DFT results

AM05 gives Ir5Co9 [P3m1] (remark: doubtful: it includes the strain energy of another functional's geometry) a formation energy of 0.06 eV/atom.
PBEsol gives a Mn substitutional on vanadium (Mn_V) in α-vanadium pentoxide [Pmmn] (1 in 8) (remark: doubtful: the result may have an error that comes from the set-up or the analysis) a largest spin moment on one atom of 1.351 μB.
r2SCAN predicts that the (11-20) facet of BaOsFeO6 [P312] (10.2 Å film) has a magnetic moment of 0.56 μB/atom.
PBEsol gives the (11-20) facet of CsEuS2 [R-3m] (8.3 Å film) an electron affinity of 3.94 eV.
HSE06 gives a Cd substitutional on Ag (Cd_Ag) in BaAgBi [P4/nmm] (1 in 8) a calculated gap between filled and empty levels of 0.000 eV.
PBEsol gives Mg2La2Sb2N [I4/mmm] a formation energy of -1.04 eV/atom.
revTPSS gives LaPdRh3Hg [R3m] a density of states within about 0.4 eV of the Fermi level of 1.121 states/eV per atom and an energy of mixing from LaPd4Hg and LaRh4Hg in the F-43m structure of 27.02 meV/atom.
LDA predicts that S substituting for N (site 3 of 3) in alpha-P3N5 [C2/c] (1 in 30) has a calculated widest gap near the Fermi level of 1.741 eV and a calculated gap between filled and empty levels of 0.116 eV. Experimentally, P3N5 (amorphous) has an optical gap of 5.1 eV (film, approximate value).
r2SCAN gives the (100) surface of Pb4Se3Te [Imm2] (9.3 Å film) an ionization potential of 4.52 eV.
EAM (force field) gives PtAg3 [R-3m] an elastic constant C44 of 31.03 GPa, a Poisson's ratio (Hill average) of 0.356, a longitudinal speed of sound in a polycrystal of 3.697 km/s, a transverse speed of sound in a polycrystal of 1.748 km/s and an elastic Debye temperature of 232.0 K.
SOGGA gives Pt3PdCoNiSi6 [Pm] a volume of 13.1 Å³/atom.
BEEF-vdW predicts that a neutral Ni-on-Cd antisite (Ni_Cd) in LuNi4Cd [F-43m] (24-atom cell, from the pure elements) (remark: doubtful: it includes the strain energy of another functional's geometry) has a formation energy of 0.33 eV.